DFT results

crystal & space group & system & theory & remark & result \\
\hline
solid Zn(tmeda)ICl & - & molecular crystal in the C2/c structure, primitive cell of 4 formula units & r2SCAN+rVV10//rev-vdW-DF2 & the same calculation in rev-vdW-DF2 missed its lab check on differences between like compounds & E$_{sub}$ (no ZPE or thermal corrections) 134.8 kJ mol⁻¹; Δ$_{sub}$H at 298 K (approximated by static Δ$_{sub}$E − 2RT) 129.9 kJ mol⁻¹ \\
GaP & - & germanium substituting for phosphorus, minimum-energy configuration at every charge state & DFT-r2SCAN & not checked against measurements & Ω$_{rel}$ at q = 0 5.9 Å3; formation energy sensitivity to equibiaxial tensile strain in the (001) plane for the defect with charge 0, ∂E$_{form}$/∂ε -37 meV/%; minimum ∂E$_{form}$/∂ε over orientations, uniaxial tension along [110] with lateral relaxation, charge state 0 -40 meV/%; highest slope of formation energy vs. tensile strain among defect orientations, uniaxial stress along [110], charge 0 3 meV/% \\
gas-phase reaction SiCl3(CH2CH2CH3) + Si(CH3)(OSiH3)3 → SiCl2(CH3)(CH2CH2CH3) + SiCl(OSiH3)3 & - & second reactant: a molecular model of a methyl; surface modeled: a low-k organosilicate & transition-state theory with Eckart tunneling on PW6B95-D3(BJ)//ωB97X-D3(BJ) & not checked against measurements & common logarithm of the high-pressure limiting rate coefficient in cm³ molecule⁻¹ s⁻¹ at 100 °C -53.5; common logarithm of the high-pressure limiting rate coefficient in cm³ molecule⁻¹ s⁻¹ at 200 °C -45.9; common logarithm of the high-pressure limiting rate coefficient in cm³ molecule⁻¹ s⁻¹ at 300 °C -40.8; common logarithm of the high-pressure limiting rate coefficient in cm³ molecule⁻¹ s⁻¹ at 400 °C -37.3 \\
substitutional H_O defect at the (010) 180° domain wall of Pca2_1 HfO$_2$ & - & tetragonal order reversed and polar layers in registry across the DW (local Pbca structure), defect charge +1, site (0.25, 0.25, 0.25) of the nonpolar reference cell, O site coordination 4, 1 defect/53 Å² of DW, DW propagation by O displacement across the cation plane & LDA on r2SCAN+rVV10 geometries & not checked against measurements & clean-wall barrier for an equal wall area 0.840 eV \\
substrate-free HfO$_2$ film with a thickness of 8 cation layers, cut parallel to the (011) plane of the polar Pca21 crystal & - & c-axis polarization, per 37 Å² cell: 1 extra NH$_2$⁻ on the positive side, 1 extra H⁺ on the negative side & HSE06 on r2SCAN+rVV10 geometries & this method missed its lab check; sensitive to the arrangement of H; the k-mesh can miss a band edge & IP (bulk VBM, P⁺ surface) 7.97 eV; ionisation energy from the bulk band edge (polarisation's negative face) 6.85 eV \\
yttrium and niobium co-doped o-HfO$_2$ (Pbcn), dopant contents 3.12% Y and 3.12% Nb of cation sites & - & σ = 0, single SQS configuration, Hf$_{30}$YNbO$_{64}$ & DFT-PBEsol & not checked against measurements & ΔE vs. Pca2_1 60.6 meV per formula unit \\
elementary step Ta(NH)F$_2$* → Ta(NH)F* + F* on the N-terminated (10$\bar{1}$1) surface of ε-phase TaN & - & - & RPBE//rev-vdW-DF2 & this method puts whole depositions too far uphill & reaction energy relative to isolated adsorbed species, without coadsorbate interactions -0.37 eV \\
La$_3$Ga & #221 & after r2SCAN structural relaxation & r2SCAN + Boltzmann transport with a constant mean free path & this method missed its lab check; the lattice has imaginary phonons at 295 K in one or more functionals & ordinary Hall coefficient R$_0$ in the weak-field limit at 295 K (negative for electron-like carriers) -1.51 ×10⁻¹⁰ m³/C \\
zinc-blende Ge$_{0.5}$Si$_{0.5}$ & - & tungsten substituting for germanium & DFT-HSE06 & - & FWHM at 300 K of the luminescence from hole capture by a centre of charge -1 0.17 eV \\
β-Ga$_2$O$_3$ & #12 & lithium substituting for gallium, at the Ga site with 4 O neighbors (average distance 1.84 Å), spin moment 3 μB in the +1 charge state and 2 μB in the 0 charge state, with the 0 charge state in a metastable structure & DD-r2SCAN + one-dimensional multiphonon theory with HSE06 coupling & the spin is unsure; the host also self-traps holes; from an extrapolated curve; such values missed their lab check badly, and real capture can be far faster & hole capture cross-section σ$_p$ at 300 K via direct multiphonon emission, defect charge q = 0 before capture 1.4e-16 cm² \\
H at an interstitial site in amorphous In-Ga-Zn oxide (In:Ga:Zn = 2:1:3 at. ratio) & - & averaged over samples & DFT-HSE06 & a learned potential made the glass; not checked against measurements; the RPA puts such levels lower in energy; some of its traps are shallow in r2SCAN, and may ionise in a larger cell & energy separation E$_C$ − E$_T$ for the +1/-1 transition between the lowest-energy sites of the two charge states -0.71 eV \\
otherwise clean Ge(001)-2×1 under −1.5% in-plane strain & - & reaction H* + H* → H2(g) (recombinative desorption) at neighbouring atoms of two dimers in one row (Ge-H and Ge-H), 2.48 nm² supercell & r2SCAN+rVV10 & - & d(H–H) at the TS (bond formed) 1.05 Å; TS bond length of the shorter of the two Ge–H bonds that are cleaved 1.81 Å; R(Ge-H) in the transition-state geometry, longer of the two bonds broken 1.83 Å; lower bound on ν$_{imag}$ at the transition state 975 cm-1 \\
N-adatom 2×2 surface of GaN(0001), covered with H & - & neutral Si atom on Ga's site, 1.05 nm² supercell & rev-vdW-DF2//r2SCAN+rVV10 & r2SCAN+rVV10 missed its lab check; the polar slab has an unscreened field & segregation energy from the fifth atomic layer to the top atomic layer (a covered site) (negative if favourable) -0.29 eV; segregation energy from the fifth atomic layer to the top atomic layer (a site that bears an adatom) (negative if favourable) 0.38 eV; total-energy difference E$_3$ − E$_5$ for segregation from the fifth to the third atomic layer -0.31 eV \\
H at an interstitial site in amorphous In-Ga-Zn oxide (In:Ga:Zn = 2:3:1 at. ratio) & - & number of atoms: 174, sample index: 7, Fermi level: CBM, reference: ½H$_2$ & DFT-HSE06 & a learned potential made the glass; the activation energy is too high, to judge by measurements & E$_f$ + E$_m$ (lowest formation energy, long-range migration barrier), q = +1 0.34 eV \\
Cr-substituted AlN in the rocksalt structure (Cr cation-site fraction 25%) & - & σ = 0, single SQS configuration, Al$_{36}$Cr$_{12}$N$_{48}$ & DFT-PBEsol & the same calculation in HSE06 missed its lab check; an electronic state is unsure & computed E$_g$ (counting any defect levels) 0.03 eV \\
amorphous SiO2 with 4.1 OH per nm² & - & MoO2Br2 adsorbed on a full inhibitor layer of (dimethylamino)trimethylsilane (bound by SiMe3(NMe2) + H* → SiC3H9* + C2H7N; 2.8 per nm²), 1.45 nm² cell, gas at 10 Pa & transition-state theory on r2SCAN+rVV10 & not checked against measurements; one patch of a glass that a learned potential made; the slab has a lower form; with estimated vibrations & base-10 logarithm of the equilibrium fractional coverage of the intact adsorbate at 400 °C, without reactions -10.5 \\